When the tungsten molybdenum selenide W2MoSe6 (P-62m) is calculated with r²SCAN, the mass density is 7.20 g/cm^3, the E_hull (compound itself excluded from the hull) is 10 meV per atom and the E_coh is 4.73 eV/atom.